Computed values

otherwise hydrogen-terminated Si(001)-2×1 surface, reaction F* + H* → HF(g) (recombinative desorption) at facing atoms of two dimer rows (Si-F and Si-H), calculated in a cell of 2.36 square nanometers | r2SCAN+rVV10 | Δμz per cell at the TS relative to the surface before reaction (z along the outward normal) 0.03 e Å | Hirshfeld net atomic charge of the reacting fluorine in the activated complex -0.16 e | Hirshfeld net atomic charge of the reacting hydrogen in the activated complex 0.09 e | difference in surface-normal dipole per cell, reacted surface without any gaseous product minus the step's starting surface (positive towards the vacuum) 0.11 e Å